Computed values

[PBE0@PBE] zinc-blende CdTe (space group F-43m): calculated VBM–CBM gap = 1.91 eV; vs experiment: band gap 1.49 eV (zincblende, 298 K, direct)
[GGA-PBEsol] AlIn2Ga3P6 (space group Cm): ΔHf = -0.35 eV/atom
[GGA-PBEsol] HfTi2TaSi8 (space group Pm), neutral vacancy on the silicon sublattice (V(Si)) (site 2 of 8), 24-atom supercell: electronic density of states near the Fermi level (within about 0.4 eV) = 0.296 states/eV per atom
[LDA] alpha-PbO (space group P4/nmm), neutral O vacancy, under -1.5% of biaxial strain in the (001) plane, 32-atom cell, O-rich: energy of formation = 3.69 eV